DFT results

With LAK with a full core hole on r2SCAN geometries, we obtain for an O atom (neighbours Zn at 1.97 Å (which has 4 O), In at 2.05 Å (6 O), In at 2.15 Å (5 O), Zn at 2.30 Å (5 O)) in a-InZnO (In:Zn = 2:1) (quenched, defect-free, sample ID 1, 1 eV broadening applied, energy calibrant: measured ZnO peak) (remark: not checked against measurements; a learned potential made the glass) an O K-edge XANES peak height (absolute cross section, peak 1 of 3) of 0.89 Mb, a σ_abs at O K-edge peak 2 of 3 of 0.74 Mb and a photoabsorption cross-section σ at the 3rd of 3 O K-edge peaks of 0.79 Mb.
With rev-vdW-DF2, we obtain for a bilayer of SnSSe (Se-Sn-S from the bottom) on PtSe2 midway between AbC AbC and AbC BcA stacking (sites lettered from the bottom, anions in capitals, strained to a common lattice) (remark: not checked against measurements; sensitive to the choice of valence shells) a total energy relative to the AbC AbC-stacked bilayer of 22.38 meV per unit cell and an interlayer distance between facing atomic planes of 3.025 Å.
With LAK on r2SCAN geometries, we obtain for an O atom (bonded to 3 Ga; 2.52 Å from the defect) at an O vacancy (charge +2; the missing O was bonded to 3 Ga; nearest metals Ga at 1.8 Å, Ga at 2.5 Å, Ga at 2.5 Å, Ga at 2.5 Å and Ga at 3.1 Å) in amorphous Ga2O3 (remark: such values missed their lab check; a learned potential made the glass; includes a lasting rearrangement of the glass) a ¹⁷O NMR quadrupolar coupling parameter C_Q of 5.61 MHz.
Calculations on the reaction Ni(iPr-amd)2(g) + AlH3(N(CH3)3)(g) → NiAl(s) + 2 CH3CH(CH3)NC(CH3)NC(CH3)CH3(g) + N(CH3)3(g) + 5/2 H2(g) (iPr-amd: N,N'-diisopropylacetamidinate) with RPBE//rev-vdW-DF2 (remark: this method missed its lab check, putting depositions too far uphill) yield a reaction energy (electronic) of -1.39 eV, a reaction free energy at 200 °C with each gas at 1 bar of -4.31 eV, a reaction free energy at 300 °C with each gas at 1 bar of -4.83 eV and a reaction free energy at 400 °C with each gas at 1 bar of -5.36 eV.
With LAK ΔSCF on r2SCAN geometries, we obtain for an In atom (neighbours O at 2.05, 2.11, 2.12, 2.22 and 2.41 Å; nearest metal Zn at 3.01 Å; 2.38 Å from the defect) at interstitial H (charge +1; as a hydroxyl; nearest metals In at 2.4 Å, Zn at 2.4 Å, In at 2.7 Å, Zn at 2.7 Å and In at 2.7 Å) in a-InZnO (In:Zn = 1:1) (remark: not checked against measurements; a learned potential made the glass; without the cell's charged background, about 0.2 eV higher per unit of positive charge) an In 3d XPS binding energy shift vs. the mean over In atoms in the defect-free film of 0.30 eV.
With r2SCAN on r2SCAN+rVV10 geometries, we obtain for one Ar atom in amorphous GeO2 (remark: not checked against measurements; a learned potential made the glass) an activation energy for permeation, from the gas phase to the top of the easiest path through the glass (median of 5 cells) of 1.18 eV and a median diffusion barrier over 5 cells (highest point on the lowest-barrier path through the glass, relative to the lowest-energy site) of 1.26 eV.
Calculations on the elementary step AlH3* + * → AlH2* + H* on Ni2Al3(10-11) with Al termination with harmonic transition-state theory on r2SCAN+rVV10//rev-vdW-DF2 (remark: the same calculation in rev-vdW-DF2 missed its lab check on barriers) yield a log10 of the forward rate coefficient in s⁻¹ at 200 °C of 8.9, a log10 of the forward rate coefficient in s⁻¹ at 300 °C of 9.8, a log10 of the forward rate coefficient in s⁻¹ at 400 °C of 10.5, a base-10 logarithm of the per-site reverse rate constant in s⁻¹ at 300 °C and unit coverages of 9.7 and a log10 of the reactive sticking coefficient at 300 °C of 0.0.
Calculations on the complex formed by magnesium substituting for aluminum and magnesium substituting for aluminum in wurtzite AlN (charge +1, spin 3/2, about C1 symmetry, nucleus: Mg with 4 N at 1.97 to 2.12 Å, part of the defect, 2.09 Å from the atom with the most spin) with DD-PBE0 on HSE06 geometries (remark: the isotropic part lacks core polarization) yield a ²⁵Mg Fermi contact term a_iso of 6.31 MHz and an axial component b of the ²⁵Mg hyperfine tensor (A∥ = A_iso + 2b) of 0.78 MHz.
With HSE06, we obtain for the complex formed by hafnium substituting for yttrium and hafnium substituting for yttrium in cubic Y2O3 (No. 206) (charge -1, spin 1/2, on the Y site with 6 O at a mean 2.28 Å and the Y site with 6 O at a mean 2.28 Å, about C1 symmetry, nucleus: Hf with 6 O at 2.01 to 2.20 Å, part of the defect, 3.45 Å from the atom with the most spin) (remark: hardly checked against measurements for such a metal; the isotropic part lacks core polarization) a smallest-magnitude principal value of the ¹⁷⁷Hf hyperfine tensor of 2.78 MHz, a hafnium-177 hyperfine interaction tensor eigenvalue with the middle absolute value of 2.90 MHz and a largest-magnitude principal value of the ¹⁷⁷Hf hyperfine tensor of 3.25 MHz.
Calculations on an O atom (neighbours Zn at 1.96 Å (which has 4 O), In at 2.08 Å (5 O), In at 2.15 Å (6 O), Zn at 2.26 Å (4 O)) in a-InZnO (In:Zn = 1:3) (quenched, defect-free, sample ID 5, 1 eV broadening applied, energy calibrant: measured ZnO peak) with r2SCAN with half a core hole (remark: such values missed their lab check; a learned potential made the glass) yield an O K-edge absorption threshold (taken at a cross-section of 0.25 Mb) of 531.31 eV, a centroid energy of the O K-edge absorption spectrum between 528 and 548 eV of 538.24 eV, an O K-edge XAS peak position (1st of 3 peaks) of 534.3 eV, a photon energy of O K-edge absorption peak 2 of 3 of 537.5 eV and a photon energy at the 3rd of 3 O K-edge absorption maxima of 541.1 eV.
Calculations on the reaction HCOOH* → CHOH* + O* on Ir(211) precovered with 1.6 (MeCp) per nm² (1.82 nm² cell) with harmonic transition-state theory on r2SCAN+rVV10//rev-vdW-DF2 (remark: the same calculation in rev-vdW-DF2 missed its lab check on clean surfaces' barriers) yield a log10 of the forward rate coefficient in s⁻¹ at 200 °C of 6.1, a log10 of the forward rate coefficient in s⁻¹ at 300 °C of 7.2, a log10 of the forward rate coefficient in s⁻¹ at 400 °C of 8.0 and a base-10 logarithm of the per-site reverse rate constant in s⁻¹ at 300 °C and unit coverages of 1.2.
Calculations on tetragonal (P42/nmc) Hf0.5Zr0.5O2 with K on 6.25% of the cation sites and compensating vacancies on 4.69% of the O sites (stress-free, one quasi-random Hf15Zr15K2O61 cell) with r2SCAN+rVV10 (remark: the tetragonal cell is distorted, and is tetragonal only on average) yield a cell volume divided by the number of cation sites of 33.72 Å^3.
Calculations on a Zn atom (bonded to 4 O at 1.90 to 2.04 Å) in amorphous In-Ga-Zn-O (In:Ga:Zn = 1:1:2) (melt-quench model no. 8, without defects) with r²SCAN (remark: such values missed their lab check; a learned potential made the glass) yield a ⁶⁷Zn quadrupolar coupling constant C_Q of -21.7 MHz and an electric field gradient asymmetry parameter of 0.70.
With rev-vdW-DF2, we obtain for the surface reaction Ni(CH2CHCH2)2* → Ni(CH2CHCH2)(CH2CHCH)* + H* on silicon-terminated NiSi2(111) precovered with 2.6 N(CH3)2/nm² (slab cell with a surface area of 1.15 nm²) (remark: this method missed its lab check on clean surfaces' barriers) a reaction barrier measured from the adsorbed reactant of 1.31 eV, a transition-state level on the energy profile, with the gas-phase reactant as zero of -0.82 eV and a transition-state destabilisation relative to the clean surface, both energies referenced to the gas (positive = less stable) of 0.74 eV.
With ωB97M-V/SMD//B3LYP-D4, we obtain for the aqueous cleavage of the Ti-N bond of TiF3-NHTi(OH)3 (a cluster model of the oxidised surface of a nitride of Ti) by acid hydrolysis with H3O⁺ (3 further explicit waters, etchant at 1 mol/L, hydrolysis) (remark: this method missed its lab check; the metal has fewer neighbors than in many solids, so may react far more easily than its film; the metal may hold too few waters; ωB97M-V's barriers on metals are below measured ones; forms with a further bridge, which can be much lower, were left out) a gas-phase electronic contribution to ΔG‡ at 25 °C of 90.4 kJ mol⁻¹, a ΔΔG‡_solv (continuum model, 25 °C) of -36.4 kJ mol⁻¹, a ΔZPE term of the free-energy barrier ΔG‡ at 25 °C of -15.1 kJ mol⁻¹, a ΔH_therm contribution to ΔG‡(25 °C) of -0.9 kJ mol⁻¹ and an entropic barrier −TΔS‡ at 25 °C of 2.0 kJ mol⁻¹.
Calculations on the reaction Rh(acac)3* → Rh(acac)2* + acac* on Rh(211) precovered with 5.6 O per nm² (1.78 nm² cell, acac: acetylacetonate) with harmonic transition-state theory on RPBE//rev-vdW-DF2 (remark: any barrier to entering the layer is left out; DFT didn't follow the whole path; may be too fast, as any rise to the separated fragments isn't counted) yield a decadic logarithm of the reactive sticking coefficient at 300 °C in the absence of blocking by the layer of -27.5.
Calculations on the Si3H8* → SiH3SiH2* + SiH3* step on a mixed Ru/Si-terminated CsCl-type RuSi(110) slab carrying 14.4 extra Si atoms per nm² (slab cell with a surface area of 0.97 nm²) with harmonic transition-state theory on rev-vdW-DF2 (remark: this method missed its lab check on clean surfaces' barriers) yield a log10 of the forward rate coefficient in s⁻¹ at 200 °C of 0.5, a log10 of the forward rate coefficient in s⁻¹ at 300 °C of 2.5, a log10 of the forward rate coefficient in s⁻¹ at 400 °C of 3.9 and a log10 of the reactive sticking coefficient at 300 °C of -9.8.
Calculations on the etch step Br(g) → Br (on its neighbour Ge), with none of the surface's bonds parted (the first reaction of Br• near the Ge-Ge back bond of (*Ge)GeBr3; once the site has reacted with 2 HBr) on dimer-reconstructed Ge(100)-(2×1) surface with each dimer atom capped by one H (1.28 nm² slab cell) with rev-vdW-DF2//r2SCAN+rVV10 (remark: r2SCAN+rVV10 missed its lab check on barriers; a barrierless path may exist; a lower path may exist; another bond may react more easily; its electronic state is in doubt; semilocal DFT tends to lower or remove radicals' barriers; the etchant has already bound at the start; the saddle covers only part of the step; the saddle may be that of another motion) yield a backward reaction barrier of 0.08 eV.
Calculations on platinum in an interstitial position in ordered Hf0.5Zr0.5O2 (No. 4) (chemically ordered alloy) with r2SCAN with HSE06 band edges (remark: a further charge may be stable; a lower state may be missing) yield a most positive thermodynamically stable charge state of 4 e and a lower limit of the stable charge states of -4 e.
With PBEsol ΔSCF on r2SCAN geometries, we obtain for the complex formed by carbon substituting for oxygen and gallium substituting for zirconium in m-ZrO2 (charge +3, on the O site with 3 Zr at 2.05 to 2.16 Å, atom: C with 2 O at 1.28 Å and 1 Ga at 1.92 Å, part of the defect) (remark: such values missed their lab check; less sure, as charge may have moved towards the hole) a C 1s core-level binding energy shift relative to interstitial C in charge state +4 of -2.91 eV.
Calculations on the band of the Si-O stretch of OH bonded to Si (one mode per cell) at the reacting site after the step La-O-H* + Hf(NMe2)4 → La-O-Hf(NMe2)3* + HNMe2 (earlier: LaCp3 binds at O-H and loses Cp as CpH, then H2O replaces the grafted group's Cp with OH, releasing CpH (twice)) on OH-terminated α-cristobalite SiO2(101) with 4.9 single Si-OH groups per nm² (1.6 nm² per periodic cell) with r2SCAN+rVV10 (remark: such values missed their lab check in r2SCAN+rVV10; other bonds also changed, which the equation doesn't show; the product may have lower forms) yield a vibrational frequency in the harmonic approximation of 897 1/cm and an ω_harm (D in place of H) of 897 1/cm.
With r2SCAN on r2SCAN+rVV10 geometries, we obtain for intact adsorbed AlMe2Cl on β-Si3N4 (0001) with surface densities of 6.0 nm⁻² for OH and 6.0 nm⁻² for NH (0.67 nm⁻² coverage) (remark: the surface is metastable, as it has a lower form; a bond of the surface opens) a ΔVL on adsorption with respect to the adsorbate-free substrate of 0.51 eV.
With RPBE on rescaled r2SCAN geometries, we obtain for an unsupported nanowire of diameter 0.65 nm with its axis along [0001], made of Re (No. 194) (10 atoms per unit cell) (remark: not checked against measurements) an excess energy with respect to bulk at 0 K of 1.736 eV per atom and an energy relative to bulk, normalised to the nominal surface area (T = 0 K) of 3.01 J m-2.
With r²SCAN, we obtain for the recoil ejection of Co from the surface of bare Co(0001) (kick 25° from the outward normal at a random open azimuth to the Co atom, which has 9 Co-Co bonds to the surface and is outermost, 0.63 nm² cell at 0 K) (remark: this method missed its lab check on differences between elements' cohesive energies) an unrelaxed removal energy of neutral Co (all atoms fixed) of 5.96 eV.
Calculations on interstitial H near the interface of SiO2 on Si(001) (model 2) (1.4 Å into the Si from interface 1, bonded to 2 Si at charge +1, bonded to 1 Si at charge -1) with r²SCAN (remark: one site in one model; shallow levels aren't counted; includes a wider rearrangement of the stack) yield a stable charge state q for EF = EV (Si) of 1 e and a thermodynamically stable charge state for EF at the Si CBM of -1 e.
With HISS, we obtain for an As vacancy decorated with 2 H near the interface of Al2O3 on an Ga-terminated GaAs(001) substrate (1.7 Å inside GaAs from interface 1, the cation-terminated top GaAs (001) surface capped by Al2O3) (remark: one site in one model; one charge is only metastable; the same calculation in HSE06 missed its lab check) a thermodynamic charge transition level ε(-2/-3) referenced to the GaAs valence band maximum of 1.79 eV.
Calculations on an O atom (bonded to 3 Ga; 3.72 Å from the defect) at interstitial H (charge -1; as a hydroxyl; nearest metals Zn at 2.3 Å, Ga at 2.3 Å, In at 2.5 Å, Ga at 2.8 Å and Ga at 3.0 Å) in amorphous In-Ga-Zn-O (In:Ga:Zn = 1:4:1) with LAK on r2SCAN geometries (remark: such values missed their lab check; a learned potential made the glass; metals trap two of the electrons, and in HSE06 such forms are almost never as stable as charge +1) yield a ¹⁷O NMR quadrupolar coupling parameter C_Q of 3.66 MHz.
Calculations on the complex formation step Co(H2PO4)2(H2O)4 + H2PO4⁻ ⇄ Co(H2PO4)3(H2O)3⁻ + H2O in aqueous medium (ligand, in any protonation state: phosphate) with LC-ωPBE-D3(BJ)/SMD//B3LYP-D4 with no outer waters (remark: the same calculation in ωB97M-V/SMD missed its lab check; the method's mean absolute error on like measurements is 10.4 log units) yield a log stability constant (log₁₀ K) at 25 °C of 4.6.
Calculations on the complex formed by fluorine substituting for nitrogen and germanium substituting for gallium in wurtzite GaN (total magnetic moment 0 μB for q = +3 and 1 μB for q = +2) with r²SCAN (remark: one charge is never the lowest (negative U); the pair isn't bound at some charges; such values missed their lab check) yield a ΔE_rel at q = +3, initial geometry q = +2 of 1.28 eV.
Calculations on a parallel bilayer of CdI2-type PbCl2 sliding from AbC AbC to AbC BcA stacking (sites lettered from the bottom, anions in capitals) with r2SCAN+rVV10 (remark: not checked against measurements) yield an interlayer binding energy (in AbC BcA stacking) of 11.47 meV/Å², a barrier to interlayer sliding from the AbC BcA stacking order of 43.58 meV per unit cell, a sliding barrier per area (out of AbC BcA stacking) of 2.719 meV/Å², a sliding barrier relative to AbC AbC stacking of 15.25 meV per unit cell and a peak interlayer shear stress (out of AbC BcA stacking) of 518 MPa.
Calculations on hafnium diffusion via vacancies in tantalum aluminum carbide Ta2AlC (No. 194) (starting from an Hf_Al–V_Al pair, whose minimum-energy arrangement puts Hf on the Ta sublattice) with PBEsol on r2SCAN geometries (remark: the same calculation in r2SCAN missed its lab check; diffusion in real samples may be far faster) yield a Q with thermal equilibrium vacancies (relative to bulk Al) of 4.13 eV.
Calculations on the reaction TiCpCl3* → TiCpCl2* + Cl* on Si-terminated C49-TiSi2(021) (axes a < c < b) with rev-vdW-DF2 (remark: this method missed its lab check; an adsorbed state has a lower form, perhaps behind a barrier; DFT didn't follow the whole path) yield a reaction barrier measured from the adsorbed reactant of 0.15 eV.